{"formula": "GeSb₂S₂Te₂", "case": "sheet", "xc": "DFT-PBEsol", "remark": "doubtful", "IP [eV]": 4.91}
{"formula": "MgO(0 0 1) surface", "sg": "#225", "case": "16.8 Å thick", "observed": "MgO (Fm-3m): ionisation energy 6.7 eV (MIES)", "xc": "DFT-PBEsol", "IP [eV]": 5.26}